Calculated properties

HSE gives tetragonal KBaTeF (space group P4/nmm) a density of 4.311 g/cm^3, a mean distance to the closest neighbouring atom of 3.051 Å, a unit cell dimension a of 4.812 Å, a c-axis length of 10.75 Å and a ⟨d_NN⟩ (K site, 8-fold coordination) of 3.400 Å.